Computed values

Compound, Case, Functional, Remark, Result
bare W(110) slab, "reaction LaCp3 → C15H14La* + H* (by C-H scission; LaCp3 = tris(cyclopentadienyl)lanthanum) at a full inhibitor layer of aniline (bound by aniline → C6H6N* + ½ H2; 2.7 per nm²), surface cell area 1.48 nm²", optB88-vdW//r2SCAN+rVV10, "not checked against measurements; the inhibitors move aside, over an unknown barrier", ΔEr for forming the adsorbed products from the non-interacting reactants -0.50 eV
amorphous SiO2 with 4.1 OH per 100 Å² of surface, "reaction O-[C3H9Si]* + Co(iPr-amd)2 → O-Co(iPr-amd)* + [C3H9Si]iPr-amd (Co(iPr-amd)2 = bis(N,N'-diisopropylacetamidinato)cobalt) at a full inhibitor layer of (dimethylamino)trimethylsilane (bound by SiMe3(NMe2) + H* → SiC3H9* + C2H7N; 2.8 per nm²), surface cell area 1.45 nm²", HSE06-D3(BJ)//r2SCAN+rVV10, not checked against measurements; its electronic state is in doubt; one patch of a glass that a learned potential made; the slab has a lower form, "overall reaction energy, separated reactants to separated products 1.83 eV"
bare Mo(110) slab, "reaction C8H17S* → C8H17* + S* at a full inhibitor layer of 1-octanethiol (bound by OctSH → C8H17S* + ½ H2; 5.9 per nm²), surface cell area 1.54 nm²", RPBE//r2SCAN+rVV10, r2SCAN+rVV10 missed its lab check on layers' densities and losses; the products may lie far above their lowest places, "energy change of reaction, with the products still adsorbed 0.54 eV"
hydroxylated (0001) surface of wurtzite ZnO with 5.6 bridging OH groups per nm², "reaction HfCl4 → HfCl3* + Cl* at a full inhibitor layer of butanethiol (bound by BuSH + OH* → C4H9S* + H2O; 5.5 per nm²), surface cell area 1.44 nm²", optB88-vdW//r2SCAN+rVV10, not checked against measurements; in the adsorbed product the ligand only bridges to the surface; other bonds change too; the polar slab has an unscreened field, ΔEr for forming the adsorbed products from the non-interacting reactants 1.79 eV
bare Ru(10-10) slab, "reaction C5H14NSi* → CH2* + C4H12NSi* at a full inhibitor layer of (dimethylamino)trimethylsilane (bound by SiMe3(NMe2) → SiC5H14N* + ½ H2; 2.2 per nm²), surface cell area 0.92 nm²", r2SCAN+rVV10, this method missed its lab check on layers' densities and losses; r2SCAN+rVV10's magnetism here may be an artefact; the products may lie far above their lowest places, "energy change of reaction, with the products still adsorbed -0.29 eV"
hydroxylated m-ZrO2(-111) with 4.5 bridging OH/nm², "reaction O-H* + Zr(NMe2)4 → O-Zr(NMe2)3* + HNMe2 (Zr(NMe2)4 = tetrakis(dimethylamido)zirconium) at a full inhibitor layer of butanethiol (bound by BuSH + OH* → C4H9S* + H2O; 3.0 per nm²), surface cell area 1.33 nm²", HSE06-D3(BJ)//r2SCAN+rVV10, not checked against measurements; other bonds change too, "ΔEr for forming the adsorbed products from the non-interacting reactants -1.10 eV; overall reaction energy, separated reactants to separated products -1.58 eV"
bare Cu(111) slab, "reaction [C5H7O2]* + HfCp2Me2 → Me* + [C5H7O2]Hf(C5H5)2Me* (HfCp2Me2 = bis(cyclopentadienyl)dimethylhafnium) at a full inhibitor layer of acetylacetone (enol) (bound by Hacac → C5H7O2* + ½ H2; 2.7 per nm²), surface cell area 1.48 nm²", r2SCAN+rVV10, not checked against measurements, ΔEr for forming the adsorbed products from the non-interacting reactants -1.14 eV
bare Pt(111), "reaction HfCl4 → HfCl3* + Cl* at a full inhibitor layer of pyridine (bound by pyridine → C5H4N* + ½ H2; 4.2 per nm²), less one molecule per cell,, 1.67 nm² cell", r2SCAN+rVV10, "not checked against measurements; the inhibitors move aside, over an unknown barrier", ΔEr for forming the adsorbed products from the non-interacting reactants -1.57 eV